Compound & Case & Method & Remark & Result \\
\hline
In-Ga-Zn oxide (amorphous, 2:1:3 metal atomic ratio) & O atom (bonded to 1 In and 3 Zn; 2.51 Å from the defect) at an O vacancy (charge 0; the missing O was bonded to 1 Ga and 2 Zn; nearest metals Ga at 1.4 Å, Zn at 1.5 Å, Zn at 2.1 Å, Zn at 3.1 Å and In at 3.5 Å) & LAK on r2SCAN geometries & such values missed their lab check; a learned potential made the glass & electric quadrupole coupling constant C_Q of the O-17 nucleus -2.26 MHz \\
amorphous GaZnO_x (Ga/Zn = 1/2) & O atom (bonded to 1 Ga and 3 Zn; 3.18 Å from the defect) at an O vacancy holding one H (charge +1; as H on metal; the missing O was bonded to 1 Ga and 3 Zn; nearest metals Ga at 1.8 Å, Zn at 2.0 Å, Zn at 2.3 Å, Zn at 3.1 Å and Ga at 3.4 Å) & DFT (r2SCAN) & such values missed their lab check; a learned potential made the glass; includes a lasting rearrangement of the glass & electric quadrupole coupling constant C_Q of the O-17 nucleus -2.19 MHz; η (EFG) 0.73 \\
amorphous GaZnO_x (Ga/Zn = 2/1) & O atom (bonded to 2 Ga and 1 Zn; 3.64 Å from the defect) at an O vacancy (charge +2; the missing O was bonded to 2 Ga and 1 Zn; nearest metals Ga at 2.3 Å, Zn at 2.3 Å, Ga at 2.4 Å, Ga at 3.1 Å and Ga at 3.4 Å) & HSE06 on r2SCAN geometries & such values missed their lab check; a learned potential made the glass & electric quadrupole coupling constant C_Q of the O-17 nucleus 5.66 MHz \\
In-Ga-Zn oxide (amorphous, 1:4:1 metal atomic ratio) & O atom (bonded to 1 In, 2 Ga and 1 Zn at 1.84 to 2.24 Å), sample 4, generated by quenching, no defect introduced & HSE06 on r2SCAN geometries & such values missed their lab check; a learned potential made the glass & electric quadrupole coupling constant C_Q of the O-17 nucleus 3.18 MHz \\